According to rev-vdW-DF2, GeBr5Cl (space group P1) has a net spin moment of 0.00 Bohr magnetons per atom.